Calculations on TaO(C3H2O4)(OH)3²⁻ (aq) (octahedral, singlet, ligand bound by 2 carboxyl O; ligand, in any protonation state: malonate) with B3LYP-D4/C-PCM with 12 explicit outer waters yield a mean Ta–O_carboxyl distance of 2.162 angstrom, an average Ta–O distance to the oxo ligands of 1.805 angstrom, a mean Ta–O(hydroxido) bond length of 2.004 angstrom, a number of solute–H···OH₂ hydrogen bonds to the outer waters of 3 and a number of hydrogen bonds donated to the solute by outer-shell water molecules of 8.